DFT results

Q: What does MACE-MPA-0 (machine-learned potential) give for Si₂GeO₆ (No. 5)?
A: The ΔH_mix relative to GeO₂ (P3121) and SiO₂ (P3121) is 8.072 meV atom⁻¹.